r2SCAN + spin-orbit coupling gives rhombohedral HgP (R-3m, rhombohedral) a valence spin splitting of 0.00 meV, a valence spin splitting coefficient α of 0.00 eV Å, a conduction spin splitting of 0.00 meV and a conduction spin splitting coefficient α of 0.00 eV Å.